Computed values

1. amorphous In-Ga-Zn oxide (In:Ga:Zn = 3:2:1), O atom (bonded to 1 In, 1 Ga and 1 Zn; 3.55 Å from the defect) at interstitial H (charge -1; as a hydroxyl; nearest metals Ga at 2.3 Å, Ga at 2.6 Å, Zn at 2.6 Å, Ga at 2.7 Å and In at 2.9 Å): r2SCAN (remark: such values missed their lab check; a learned potential made the glass; it may ionize in a larger cell; metals trap two of the electrons, and in HSE06 such forms are almost never as stable as charge +1) electric quadrupole coupling constant C_Q of the O-17 nucleus 6.19 MHz, ηQ 0.32
2. MoBr* on Si-terminated Mo3Si(110) precovered with 14.8 Si*/nm², lateral cell area: 1.35 nm²: rev-vdW-DF2 (remark: this method missed its lab check on clean surfaces; the surface itself rearranges; the layer has a lower arrangement that the search missed) formation energy relative to Mo(s), HBr(g) and H2(g) -1.36 eV, shift in adsorption energy vs. the clean surface (positive if weaker) -0.44 eV
3. reaction Al(C2H5)2(EtCp)* → Al(C2H5)(EtCp)* + C2H5* on Al-terminated NiAl(100): optB88-vdW//rev-vdW-DF2 (remark: this method puts whole depositions too far uphill; an adsorbate's ring lies on the surface, and has nearly left its metal) ΔE_rxn (species adsorbed separately) -0.37 eV
4. La2O3(0001) (hexagonal, hydroxylated, 10.0 OH/nm²), C atom (in C2H3O2; bonded to 3 H and C) of the adsorbed product of the step OH* + AcOH → OAc* + H2O, adsorption density 0.83 nm⁻²: r²SCAN ΔSCF on r²SCAN+rVV10 geometries (remark: its lab check passed, but had no case like this; one of several forms of this termination; the surface is metastable, as it has a lower form; the product may have lower forms; a little less sure, as it converged slowly) EB(C 1s) (adsorbate-free surface E_vac = 0, calibrated to one experimental line) 289.76 eV
5. glassy SrTiO3, reaction Ti-O + H2 → Ti-H + H-O of one molecule with one Ti-O bond, at one 1.98 Å bond picked for a low transition state, with the attacked Ti bonded to 5 O, and the leaving O to 3 Ti and 1 Sr at angles of 96°, 107° and 156° to the bond, with the molecule beside it, before it reacts: r²SCAN+rVV10 (remark: a learned potential made the glass; other bonds change too) d(Ti–O) between the attacked and leaving atoms 1.98 Å, interatomic distance from the attacked Ti center to the attacking H of the reacting molecule 2.65 Å, internuclear distance r between the attacking and transferred H atoms of the molecule 0.77 Å, distance of the transferred hydrogen atom from the leaving oxygen atom 2.17 Å
6. gas-phase electron-impact dissociative ionization e + MgH(NiPr2) → MgH⁺ + NiPr2 + 2e: r²SCAN-D4//ωB97X-D3(BJ) (remark: not checked against measurements) Eth (thermochemical, 0 K) 9.92 eV
7. silicon carbide (SiC) in P63mc, #186, V replacing Si at an edge-type threading dislocation with an a-type Burgers vector, polytype 4H, 1/3⟨11-20⟩(1-100) slip system, ξ = [0001], minimum-energy core among those found, linear defect density of 1 per 10.1 Å: dielectric-dependent r²SCAN hybrid on r²SCAN geometries (remark: the same calculation in r2SCAN missed its lab check in Si; may not be converged with the cell's size; a better reconstructed core would probably bind less) defect–dislocation binding energy at midgap EF, q = -1 at the core and q = 0 in the bulk, positive for attraction 2.53 eV
8. hydroxylated monoclinic HfO2(-111) surface (2.3 terminal OH/nm², 2.3 bridging OH/nm²), I atom (bonded to Ti, and to Hf of the surface; one of 3 alike) of intact adsorbed TiI4, adsorption density 0.76 nm⁻²: r²SCAN ΔSCF on r²SCAN+rVV10 geometries (remark: its lab check passed, but had no case like this; a bond of the surface opens) EB(I 3d5/2) (adsorbate-free surface E_vac = 0, calibrated to one experimental line) 624.55 eV
9. reaction N2O* → N2* + O* on Ru(0001) precovered with 2.9 TMM per nm², 1.02 nm² cell, tmm: trimethylenemethane: optB88-vdW//rev-vdW-DF2 (remark: the same calculation in rev-vdW-DF2 missed its lab check on clean surfaces' barriers; the saddle has no imaginary mode on a rigid slab; the saddle is mainly another motion than the bond's breaking) intrinsic activation energy of the surface step, from the adsorbed reactant 0.21 eV, ETS − E(separately adsorbed products) 2.81 eV, transition-state energy referenced to the vapor-phase reactant -0.83 eV, TS energy shift, covered minus clean surface, gas-referenced 0.34 eV
10. AlMe2(OiPr) adsorbed on bare TiN(111), ending in Ti, adsorbed without dissociation, 1.08/nm²: rev-vdW-DF2 (remark: the program warned about an electronic state; may include a change of the slab's magnetic state; at best metastable, as a reacted form is lower in r2SCAN+rVV10) shortest bond length between an Al atom of the adsorbate and an Ti atom of the surface 2.65 Å
11. clean NiO(100) slab, etch step CH2F2(g) → CH2F (on 1 Ni and 1 O) + F (on 1 Ni) (CH2F2 breaking its C-F bond), A = 1.38 nm² per surface cell: rev-vdW-DF2//r²SCAN+rVV10 (remark: not checked against measurements; no Hubbard U) binding energy of the reactant on the surface before reaction (negative if bound) -0.30 eV, ΔE from the separated reactants to the product -0.27 eV
12. ordered Hf0.5Zr0.5O2 in Pc, #7, substitutional rhodium impurity at the hafnium site, polar orthorhombic phase, Hf and Zr in alternate (001) planes, charge +1, spin 1, about C1 symmetry, nucleus: Zr with 7 O at 2.06 to 2.28 Å, 3.64 Å from the atom with the most spin: DD-PBE0 on HSE06 geometries (remark: not checked against measurements; the sign means little, as η is near 1) ⁹¹Zr quadrupole coupling constant CQ 16.1 MHz
13. short-circuited Mo(110)/Hf0.5Zr0.5O2(001)/Mo(110) capacitor with a polar Pca2_1 film, 8 cation planes thick, ordered alloy, bcc Mo strained to fit the film, abrupt single-domain model, polarization counted from cubic fluorite, with Ta in place of all the outermost cations and 1/2 O added for each outermost cation at its top interface: r²SCAN+rVV10 (remark: not checked against measurements; such voltages were far off in lab checks, mostly with the wrong sign) built-in potential at zero displacement field (top minus bottom electron barrier) 0.23 V
14. Ca at the Cu(111)/TiN(111) coincidence interface with N-terminated TiN, 1 solute per 0.66 nm², 4:3 surface unit cell match, twist angle 30°, TiN strain -2.4% and -2.4%: PBEsol (remark: not checked against measurements; an idealized interface, with no sites tried inside the TiN; may depend strongly on the coverage; the two sides sheared, so it depends on the coverage) min E_seg vs. substitutional solute in bulk Cu (E_seg < 0: segregation favored) -1.89 eV
15. zinc-blende GaAs in F-43m, interstitial Au, net spin 1 μB at charge 0 and 0 μB at charge -1, in a metastable form at charge -1: HISS (remark: one charge is never the lowest (negative U); such values missed their lab check) vertical photoionization energy for electron emission from charge state -1 0.78 eV, Eem for hole capture at q = -1 (vertical, if radiative) 0.94 eV, vertical valence-band-to-defect transition energy, initial charge 0 1.72 eV
16. monoclinic ZrO2 in P21/c, Ti on Zr's site next to a vacancy of O, charge +1, spin 1/2, on the O site with 3 Zr at a mean 2.09 Å, about C1 symmetry, nucleus: Ti with 6 O at 1.95 to 2.33 Å, part of the defect and with the most spin: PBEsol on HSE06 geometries (remark: transition-metal guests' couplings missed their lab check; much of the isotropic part may be the PAW potential's error; the orbital term is left out, and may be large) isotropic HFCC of titanium-47 10.0 MHz